DFT results

Compound  Space group  Theory  Bulk modulus [GPa]
Hf5Ir3B (hafnium iridium boride)  P63/mcm  DFT (PBEsol)  189